{"formula": "Al/Rh-terminated RhAl(110) with adsorbed Rh(CH₂CHCH₂)(CH₂CHCH)", "xc": "rev-vdW-DF2", "shortest bond from adsorbate Rh to surface Al [Å]": 2.40, "shortest bond from adsorbate Rh to surface Rh [Å]": 2.74, "shortest bond from adsorbate C to surface Rh [Å]": 2.13, "longest Rh-C bond length within the adsorbate [Å]": 2.30, "longest C-C bond length within the adsorbate [Å]": 1.46}